GaAlAs2 (P-4m2) with Cd on 6.25% of the Al sites (6.8×10²⁰ cm⁻³) (ordered alloy, periodic array of neutral dopants, at the undoped r2SCAN lattice, no spin-orbit coupling) was studied in HSE06 on r²SCAN geometries (remark: this method missed its lab check), where its rise of the absorption edge equals 0.129 eV, its optical effective mass of the holes equals 0.489 m_e and its unscreened plasma energy equals 1.39 eV.

Within RPBE//r²SCAN+rVV10, the reaction O-Zr(NMe2)3* + N2H4 → O-Zr(NMe2)2(NHNH2)* + HNMe2 (co-reactant's ligand exchange; following O-H* + Zr(NMe2)4 → O-Zr(NMe2)3* + HNMe2; the grafted Zr is bonded to one O and one OH of the surface) on OH-terminated α-cristobalite SiO2(101) with 4.9 OH nm⁻² as single silanols (periodic cell with a 1.63 nm² cross section) (remark: not checked against measurements; other bonds change too; the starting surface has a lower form) is found to have a reaction energy (from the separated reactants to the separated products) of -0.46 eV, a reaction energy (from the separated reactants to the adsorbed products, before desorption) of -0.42 eV and a desorption energy of the gaseous product of -0.03 eV.